First-principles data

We ran RPBE on one adsorbed Ir atom at a B-type step (triangular microfacet) of Ir(111) with an alternating Ir–Sb step edge (remark: the same calculation in r2SCAN+rVV10 missed its lab check on metal adatoms; the adatom is metastable, as it's lower once it enters or rearranges the surface; the added element's arrangement is assumed) and found that its step-foot adsorption energy, E_ads = E(slab+atom) − E(slab) − E(atom) is -5.325 eV.
We ran ωB97X-D3(BJ) on the gas-phase ligand-exchange reaction CuCl + Al(CH₃)₃ → Cu(CH₃) + Al(CH₃)₂Cl and found that its reacting Cu-Cl bond length in reactant 1 is 2.08 Å, its Mayer bond order of the first reactant's reacting copper–chlorine bond is 0.94, its Cu Hirshfeld charge (first reactant) is 0.42 e, its bond distance d(Al–C) (reactant 2, reacting bond) is 1.96 Å, its Al–C Mayer bond order in the second reactant (reacting bond) is 1.05 and its Hirshfeld charge on Al in the second reactant is 0.59 e.
We ran rev-vdW-DF2 on the reaction Ru(CH2CHCHCH2)(PhEt)* → Ru(CH2CHCHCH2)* + PhEt* on Ru(0001) precovered with 3.8 NH per nm² (1.59 nm² cell, PhEt: ethylbenzene) (remark: this method missed its lab check on clean surfaces' barriers; the top lies below the separated reactants or products) and found that its Ea from the adsorbed reactant is -0.02 eV and its ETS − E(gas-phase reactant) is -2.12 eV.
When the reaction AlFCl₂(g) + e⁻ → AlFCl(g) + Cl⁻(g) is calculated with r2SCAN-D4//ωB97X-D3(BJ) (remark: not checked against measurements), the Eth (thermochemical, 0 K) is 1.32 eV.
We ran PBEsol ΔSCF on r2SCAN+rVV10 geometries on a surface O atom (bonded to 3 Ti, and to Al of the adsorbate; 0.1 Å above the adsorbate-free surface's top heavy atom) beside intact adsorbed AlMe2Cl on (111)-oriented TiN with O on every N site of the next growth layer and H attached to one of every three such O atoms (at a coverage of 1.08/nm²) (remark: its lab check passed, but had no case like this; an idealized termination) and found that its O 1s core-level binding energy (CLBE, Fermi-level reference, aligned to one measured peak) is 531.07 eV.
When the BBr adsorbate on Mo(321) is calculated with rev-vdW-DF2 (remark: some starts fell apart, so it may be short-lived), the minimum adsorbate–surface B–Mo distance is 2.20 Å, the minimum adsorbate–surface Br–Mo distance is 2.73 Å and the B–Br bond distance in the adsorbate is 2.09 Å.
We ran harmonic transition-state theory on rev-vdW-DF2 on the reaction SiBr3* → SiBr2* + Br* on Si-terminated TiSi(210) (axes b < c < a) (remark: this method missed its lab check on barriers) and found that its log₁₀ of the forward rate constant kf (s⁻¹) at 200 °C is 11.9, its log₁₀ of the forward rate constant kf (s⁻¹) at 300 °C is 12.0, its log₁₀ of the forward rate constant kf (s⁻¹) at 400 °C is 12.1 and its log10 of the reverse reaction rate per site in s⁻¹ at unit coverages and 300 °C is 9.6.
We ran DFT (PBEsol) on wurtzite Al₀.₆₇Sc₀.₃₃N alloyed with Zn at 8.33% of the metal sites and O at 8.33% of the non-metal sites (zero external stress, random alloy modelled by one Al₂₈Sc₁₆Zn₄N₄₄O₄ SQS) and found that its static dielectric constant perpendicular to c at fixed strain is 10.03 and its static k value along c at fixed strain is 17.40.
We ran optB88-vdW//rev-vdW-DF2 on the surface reaction SiFI₂(ads) → SiI₂(ads) + F(ads) on C49-TiSi₂(021) with Si termination (lattice parameters a < c < b) (remark: the same calculation in rev-vdW-DF2 missed its lab check; the surface itself rearranges; only an estimate, as no saddle converged) and found that its Ea from the adsorbed reactant is 0.61 eV.
We ran r2SCAN ΔSCF on r2SCAN+rVV10 geometries on an N atom (bonded to 2 C and Zr, and to Ga of the surface; N-C 1.47 Å, N-Zr 2.35 Å, N-surface Ga 2.16 Å) of intact adsorbed ZrCp(NMe2)3 on non-crystalline InGaZnO₄ carrying 6.9 OH per nm² of surface (at a coverage of 0.86/nm²) (remark: not checked against measurements; one small patch, and a learned potential made the glass; the surface is metastable, as it has a lower form; at best metastable, as a reacted form is lower) and found that its N 1s binding energy shift with respect to N bound to 2 C and one Zr in gas-phase CpZr(NMe2)3 is 0.23 eV, its initial-state part of the N 1s shift (relative to N bonded to 2 C and Zr in gaseous ZrCp(NMe2)3) is 1.32 eV and its final-state (screening) part of the N 1s shift (relative to N bonded to 2 C and Zr in gaseous ZrCp(NMe2)3) is -1.09 eV.
When anatase TiO2 with 4 interstitial H and 1 Ti vacancy in 16 formula units (lowest arrangement found, stress-free, space group P-4, the ideal anatase cell's axes a ≤ b, single domain at 0 K and fixed strain) is calculated with r2SCAN+rVV10 with PBEsol's Born charges and ε∞ (remark: this method missed its lab check), the relative permittivity εr in the b direction from the D–E chord between ±1 MV/cm is 59.5, the induced dielectric polarization P_ind (E ∥ b, 1 MV/cm) is 5.18 μC/cm² and the energy-storage density W at E = 1 MV/cm (E ∥ b) is 2.56 J/cm³.
We ran rev-vdW-DF2//r2SCAN+rVV10 on the reaction Sc* + 3 F* + 2 HNMe2(g) → Sc vacancy + ScF(NMe2)2(g) + 2 HF(g) at a top Sc atom (originally bonded to 5 F) on fivefold-coordinated site on ScF₃(100) (1.62 nm^2 surface supercell) (remark: r2SCAN+rVV10 missed its lab check on which materials etch; the vacancy's form may be peculiar to r2SCAN+rVV10) and found that its overall reaction energy, normalized per atom removed is 7.54 eV.
We ran HSE06 (partly with r2SCAN force constants) + T-matrix and Boltzmann transport on an Au atom occupying a Ga lattice site in GaAs (charge -2, defect conc. 1E20 cm-3, w/o free-carrier scattering) (remark: the same calculation in r2SCAN missed its lab check on dopants that give free carriers; the defect's scattering is probably a little low; from a small supercell, whose images affect the defect strongly) and found that its drop in κ_lat at T = 300 K is 51 % and its additional thermal resistivity at 300 K is 22 m K/kW.
When an adatom of Se on the Se face on free-standing monolayer MoSSe (Janus 2H) is calculated with hybrid DFT (HSE06) (remark: such values missed their lab check), the (0/-1) thermodynamic transition level above the valence band edge is 2.32 eV, the (0/-1) thermodynamic transition level below the conduction band edge is -0.21 eV and the CTL (0/-1) w.r.t. vacuum is -3.75 eV.
We ran DFT (PBEsol) on wurtzite AlN with In on 16.7% of the cation sites, with the dopants filling whole columns along c (stress-free, Al40In8N48 cell, single domain) (remark: not checked against measurements) and found that its piezoelectric constant e33 is 1.46 C m⁻², its piezoelectric constant e31 is -0.62 C m⁻², its piezoelectric constant e15 is -0.37 C m⁻² and its piezoelectric modulus e31,f of a laterally clamped film is -1.07 C m⁻².
We ran PBEsol on r2SCAN+rVV10 geometries on a (001)-oriented ferroelectric PbTiO₃ film (P4mm) sandwiched between short-circuited TiN(001) electrodes (16 cation planes thick, ending in TiO2 below and PbO above, rock-salt TiN strained to fit the film, abrupt single-domain model, polarized away from the top interface) (remark: not checked against measurements; the electrode is strained by up to 8.1%; sensitive to the k-mesh; carriers spilled into the film in r2SCAN+rVV10, so barriers and fields reflect a pinned band edge, not the interface) and found that its electric field across the film thickness (negative when opposing the polarisation) is -0.8 MV/cm.
We ran transition-state theory on rev-vdW-DF2//r2SCAN+rVV10 on the reaction [S]* + Ta(NtBu)(NMe2)3 → NMe2* + [S]Ta(NtBu)(NMe2)2* (Ta(NtBu)(NMe2)3 = (tert-butylimido)tris(dimethylamido)tantalum) at a full inhibitor layer of butanethiol (bound by BuSH → C4H9* + S* + ½ H2; 2.7 per nm²) on bare W(110) (1.48 nm² cell, gas at 10 Pa) (remark: not checked against measurements; from a constrained structure, not a true saddle; with estimated vibrations) and found that its log10 of the first-order rate constant for reaction of the adsorbed species, in s⁻¹, at 250 °C is -10.9.
When a F atom occupying an O lattice site next to a W atom occupying a Hf lattice site in HfZrO₄ (Pc) (ordered alloy, lowest-energy configuration for each charge state) is calculated with DD-r2SCAN (remark: not checked against measurements), the defect relaxation volume in charge state -1 at EF = E_VBM is 5.1 Å³ and the relaxation volume in charge state -1 with the Fermi level at the conduction band minimum is 3.0 Å³.
When the reaction [C2H3O2]* + Ru(PhEt)(Et-chd) → [C2H3O2]Ru(PhEt)* + Et-chd (Ru(PhEt)(Et-chd) = (1-ethyl-1,4-cyclohexadiene)(ethylbenzene)ruthenium) at a full inhibitor layer of acetic acid (bound by AcOH + OH* → C2H3O2* + H2O; 3.4 per nm²), less one molecule per cell, on non-crystalline SiO₂ with 4.1 surface OH groups per square nanometer (simulation cell cross-section 1.45 nm²) is calculated with rev-vdW-DF2//r2SCAN+rVV10 (remark: not checked against measurements; from a constrained structure, not a true saddle; one patch of a glass that a learned potential made; the products lie above the transition state; the slab has a lower form), the ΔE‡ relative to the separated reactants is 1.71 eV.
We ran r2SCAN+rVV10 on the reaction AlI2* + F* → Al vacancy + AlFI2(g) at a top Al atom (originally bonded to 3 F and 3 O) on fluorinated α-Al2O3(0001), with 10.2 F per nm² (in a rebuilt form of the surface, 1.37 nm² cell) (remark: not checked against measurements; a state may be metastable; the starting site has a lower form; the surface has many rebuilt forms, and lower ones may exist) and found that its energy cost of releasing the etch product from the surface into the gas phase is 4.69 eV.
When the 1e⁻ reduction of aqueous [FeF₂(H₂O)₄]⁺ is calculated with ωB97M-V/SMD//B3LYP-D4 with 12 explicit outer waters (remark: the method's mean absolute error on like measurements is 0.19 V), the standard reduction potential vs. SHE is 0.73 V.
We ran rev-vdW-DF2 on Ta((CH3)3CN)(N(CH3)2)2(NH3) adsorbed on N-terminated ε-TaN(10-11) and found that its q_Bader(ads) is 0.01 e, its adsorption-induced work function shift Δφ for a surface area of 1.96 nm² per adsorbate is -1.13 eV and its upper end of the adsorbate's harmonic vibrational spectrum is 3455 cm^-1.
We ran rev-vdW-DF2 on CH₃C(ads) on Mo₅Si₃(110) with Si termination and found that its minimum adsorbate–surface C–Si distance is 2.00 Å, its minimum adsorbate–surface C–Mo distance is 2.09 Å, its internal C-C bond length of the adsorbate is 1.51 Å and its C–H bond distance in the adsorbate is 1.10 Å.
When ullmannite NiSbS (after r2SCAN structural relaxation) is calculated with r2SCAN + Boltzmann transport with a constant relaxation time (remark: this method missed its lab check on Hall coefficients for a constant mean free path; the mean Hall coefficient's sign depends on the scattering that is assumed; may not be converged), the ordinary Hall effect (OHE) coefficient at 295 K (weak field, negative for electrons) is -9.32 ×10⁻¹⁰ m³/C.